Computed values

r2SCAN on r2SCAN+rVV10 geometries run on clean Ta(110), surface Ta atom (bonded to 10 Ta, and to Si of the adsorbate; 0.1 Å above the adsorbate-free surface's top heavy atom) beside reacted SiCl4 (split into ClSi (on Ta) and 3 × Cl (on Ta)), surface concentration Γ = 0.81 nm⁻² (remark: other products may be lower) finished: Bader charge of Ta (ground state) = 0.13 e, Bader charge of Ta (with the core hole, counting its charge) = -0.61 e